First-principles data

r2SCAN-D4//PBE0-D3(BJ) run on gas-phase reaction Fe(cod)(CO)3 → Fe(cod)(CO)2 + CO, cod: 1,5-cyclooctadiene (remark: this method missed its lab check) finished: ΔH_diss(298 K) of the bond = 166.2 kJ mol⁻¹
r2SCAN+rVV10 run on magnesium- and zirconium-codoped wurtzite AlN, with 16.7% and 16.7% of cation sites occupied, respectively, (0001) film, εxx = εyy = 0%, single SQS cell (Al32Mg8Zr8N48) finished: V per cation = 22.95 Å^3, ratio of lattice constants c/a = 1.554, ū (cell-averaged internal parameter) = 0.3905, mean of the two in-plane normal stresses (positive in tension) = 0.0 GPa
CCSD(T)//PBE0-D3(BJ) run on gas-phase reaction Sn(NMe2)4 + HF → SnF(NMe2)3 + HNMe2 (remark: not checked against measurements) finished: ΔH_rxn at 298 K = -55.3 kJ mol⁻¹
rev-vdW-DF2//r2SCAN+rVV10 run on unpassivated clean InAs(110) surface, reaction Sn (adatom) + In (top layer) → Sn (top layer) + In (adatom) (an adatom's exchange into the top layer), surface cell area 1.57 nm² (remark: not checked against measurements) finished: activation barrier = 0.87 eV, reverse activation energy = 1.41 eV
r2SCAN+rVV10//rev-vdW-DF2 run on SiCl3CH2CHCH2 on the Co/Si-terminated (110) surface of CoSi2 (remark: the same calculation in rev-vdW-DF2 missed its lab check on binding energies) finished: ΔG_ads (harmonic approximation, 200 °C, 10 Pa) = -0.10 eV, ΔG_ads (harmonic approximation, 300 °C, 10 Pa) = 0.21 eV, ΔG_ads (harmonic approximation, 400 °C, 10 Pa) = 0.52 eV
DFT (LDA) run on polar o-HfO2 with 3.12% of the cations replaced by Ca and 1.56% of the O sites left vacant as compensation, (001) layer under equibiaxial strain of -2%, one Hf31CaO63 special quasi-random cell, domain-wall-free polarization reversal through the tetragonal phase (remark: not checked against measurements) finished: ferroelectric switching energy barrier = 60.3 meV per formula unit, energy difference between the reversed and initial states at fixed dopant positions = 20.4 meV per formula unit, ferroelectric polarization Ps along c, half of the total reversal 2P_s = 57.0 μC cm⁻²
ωB97X-D3(BJ) run on gaseous Si(O)H⁺, singlet, rearranged, cation of: hydridooxosilicon finished: energy of zero-point vibrations = 0.358 eV
B2GP-PLYP-D3(BJ)//ωB97X-D3(BJ) run on gas-phase dissociative electron attachment e⁻ + SiMe2(OiPr) → SiMe(OiPr)⁻ + CH3 (remark: not checked against measurements) finished: thermochemical threshold Eth(0 K) = 2.11 eV